First-principles data

crystal, case, functional, remark, result
amorphous gallium-zinc oxide (1:5 Ga:Zn), "Ga atom (neighbours O at 1.82, 1.84 and 1.84 Å; nearest metal Zn at 2.88 Å; 1.71 Å from the defect) with the most spin in its sphere at an O vacancy (charge +1; the missing O was bonded to 1 Ga and 3 Zn; nearest metals Ga at 1.7 Å, Zn at 1.9 Å, Zn at 2.2 Å, Zn at 2.7 Å and Zn at 3.3 Å)", LAK on r2SCAN geometries, a learned potential made the glass; the structure isn't a minimum in HSE06; this form is never the stable one in HSE06, net s spin on the atom (in its PAW sphere) 0.025 electrons; net p spin on the atom (in its PAW sphere) 0.058 electrons; net d spin on the atom (in its PAW sphere) 0.017 electrons
amorphous gallium-zinc oxide (1:1 Ga:Zn), "H atom (neighbours Zn at 1.76 Å (which has 4 O); nearest O at 2.22 and 2.44 Å) with the most spin in its sphere at interstitial H (charge 0; as H on metal; nearest metals Zn at 1.8 Å, Ga at 2.6 Å, Ga at 2.7 Å, Ga at 2.8 Å and Ga at 2.9 Å)", LAK on r2SCAN geometries, a learned potential made the glass; this form is never the stable one in HSE06, net s spin on the atom (in its PAW sphere) 0.283 electrons
amorphous 5:1:6 indium-gallium-zinc oxide, "O atom (neighbours Zn at 2.05 Å (which has 4 O), In at 2.09 Å (5 O), In at 2.19 Å (4 O); 2.15 Å from the defect) at an O vacancy (charge +1; the missing O was bonded to 4 In; nearest metals In at 1.7 Å, In at 2.2 Å, In at 2.3 Å, In at 2.4 Å and Zn at 3.7 Å)", LAK on r2SCAN geometries, a learned potential made the glass; it may ionize in a larger cell; this form is never the stable one in HSE06, net s spin on the atom (in its PAW sphere) 0.009 electrons; net p spin on the atom (in its PAW sphere) 0.056 electrons
amorphous indium-zinc oxide (1:2 In:Zn), "Zn atom (neighbours O at 1.95, 1.99 and 2.00 Å; H at 1.64 and 1.85 Å; nearest metal Zn at 2.80 Å; 1.64 Å from the defect) at an O vacancy holding two H (charge +1; as two H on metals; the missing O was bonded to 1 In and 3 Zn; nearest metals Zn at 1.7 Å, In at 1.9 Å, Zn at 2.2 Å, Zn at 2.7 Å and In at 3.2 Å)", LAK on r2SCAN geometries, a learned potential made the glass; this form is never the stable one in HSE06, net s spin on the atom (in its PAW sphere) -0.012 electrons; net p spin on the atom (in its PAW sphere) -0.005 electrons; net d spin on the atom (in its PAW sphere) 0.095 electrons
amorphous 1:2:1 indium-gallium-zinc oxide, "In atom (neighbours O at 2.10, 2.12, 2.16, 2.19, 2.20 and 2.23 Å; nearest metal Ga at 2.92 Å; 4.33 Å from the defect) at an O vacancy (charge +1; the missing O was bonded to 1 In and 2 Ga; nearest metals In at 1.7 Å, Ga at 2.0 Å, Ga at 2.0 Å, Ga at 3.6 Å and Ga at 3.8 Å)", HSE06 on r2SCAN geometries, a learned potential made the glass; this form is never the stable one in HSE06, net s spin on the atom (in its PAW sphere) 0.002 electrons; net p spin on the atom (in its PAW sphere) -0.001 electrons; net d spin on the atom (in its PAW sphere) 0.001 electrons
amorphous 1:4:1 indium-gallium-zinc oxide, "O atom (neighbours Ga at 1.87 Å (which has 4 O), Zn at 2.18 Å (4 O), Ga at 2.23 Å (4 O), In at 2.25 Å (6 O); 2.93 Å from the defect) at an O vacancy (charge +1; the missing O was bonded to 1 Ga and 2 Zn; nearest metals Zn at 1.6 Å, Ga at 2.0 Å, Zn at 2.2 Å, Ga at 3.2 Å and In at 3.6 Å)", HSE06 on r2SCAN geometries, a learned potential made the glass; this form is never the stable one in HSE06, net s spin on the atom (in its PAW sphere) 0.004 electrons; net p spin on the atom (in its PAW sphere) 0.053 electrons
a-InGaZnO4, "O atom (neighbours Ga at 1.88 Å (which has 3 O), Zn at 2.00 Å (4 O), Zn at 2.07 Å (4 O), In at 2.29 Å (6 O); 2.72 Å from the defect) at an O vacancy (charge +1; the missing O was bonded to 1 In, 1 Ga and 2 Zn; nearest metals Ga at 1.9 Å, Zn at 2.3 Å, In at 2.4 Å, Zn at 2.4 Å and In at 3.6 Å)", LAK on r2SCAN geometries, a learned potential made the glass; it may ionize in a larger cell; this form is never the stable one in HSE06, net s spin on the atom (in its PAW sphere) 0.010 electrons; net p spin on the atom (in its PAW sphere) 0.062 electrons
amorphous indium-zinc oxide (1:3 In:Zn), "O atom (neighbours Zn at 1.90 Å (which has 4 O), Zn at 1.92 Å (3 O), Zn at 2.13 Å (5 O), Zn at 2.16 Å (5 O); 3.42 Å from the defect) at an O vacancy (charge +1; the missing O was bonded to 1 In and 3 Zn; nearest metals Zn at 1.8 Å, Zn at 2.0 Å, Zn at 2.4 Å, In at 2.6 Å and Zn at 3.1 Å)", r2SCAN meta-GGA, a learned potential made the glass; it may ionize in a larger cell; this form is never the stable one in HSE06, net s spin on the atom (in its PAW sphere) 0.002 electrons; net p spin on the atom (in its PAW sphere) 0.034 electrons